[PBE] 6H-SiC (P63mc), +2% biaxial strain in the (0001) plane (remark: doubtful: the result may have an error that comes from the set-up or the analysis): me* = 0.45 mₑ; vs measured: unstrained SiC (6H, P63mc): electron mass 0.69 m_e
[PBE] WSe₃ (tungsten triselenide) (P4̄2₁m, #113): me* = 2.56 mₑ
[r2SCAN] Fe (elemental iron) (I4/mmm, #139), +2.4% biaxial strain in the (001) plane: magnetic moment per atom = 0.00 Bohr magnetons per atom; vs measured: Fe (bct, I4/mmm): saturation moment per atom 2.2 μB (40 K, 0.8 nm film on MgO(001), Au capped, polarised neutron reflection)
[PET-MAD-S 1.6 (machine-learned potential)] ordered In₀.₂Ga₀.₈As₀.₂Sb₀.₈ (R3m, #160), +1% biaxial strain in the (11-20) plane: energy difference ΔE with respect to the unstrained lattice = 1.755 meV/atom, average in-plane stress (σxx + σyy)/2 (tensile > 0) = 0.982 GPa
[HSE06@PBE] ordered LiTa₀.₅Nb₀.₅O₃ (R3, #146), +0.8% biaxial strain in the (0001) plane: theoretical band gap Eg = 5.52 eV
[CHGNet 0.3.0 (machine-learned potential)] NbMoC2 (Pmm2), -0.5% biaxial strain in the (001) plane: energy difference ΔE with respect to the unstrained lattice = 0.526 meV/atom, average in-plane stress (σxx + σyy)/2 (tensile > 0) = -1.789 GPa
[HSEsol] Al₂InN₆Sc₃ (Cm, #8), -1.5% biaxial strain in the (001) plane: theoretical minimum vertical band gap = 2.285 eV
[PBEsol] CuKN₂W (P4̄m2, #115): electronic density of states near the Fermi level (within about 0.2 eV) = 0.586 states/eV per atom
[PET-MAD-S 1.6+D3(BJ) (machine-learned potential)] Bi4S3Te3 (R3m), -2% uniaxial strain along [1-100]: energy difference ΔE with respect to the unstrained lattice = 2.167 meV/atom, uniaxial stress σ (positive in tension) = -1.124 GPa
[EAM (force field)] CoCu (C2/m, #12), R-3m order: mean atomic volume = 11.4 A^3/atom
[rev-vdW-DF2] CaCl₄Pb (P4/nmm, #129): direction-averaged hole mass mh (harmonic mean) = 1.843 mₑ
[PBEsol] CO₄Si (P2, #3), +3% biaxial strain in the (001) plane: longest Si–neighbour distance in the first coordination sphere = 1.650 angstrom, lattice strain perpendicular to the (001) planes = -1.604 %
[PBE] In₂NiSn (Fm3̄m, #225): mean atomic volume = 22.1 A^3/atom
[PBEsol] W2As3 (C2/m): formation energy = -0.12 eV/atom
[PBE] Al₄NP₂Sb (P4̄m2, #115): formation energy = -0.42 eV/atom
[PBEsol] S₄SnW (Imma, #74), -3% biaxial strain in the (001) plane: theoretical band gap Eg = 0.00 eV